Computed values

PdRhYLa [Amm2, orthorhombic] / PBEsol / volume: 22 Å³ per atom
Ta3NbW2Cu2 [Pmm2] / PBEsol / volume: 16 Å³ per atom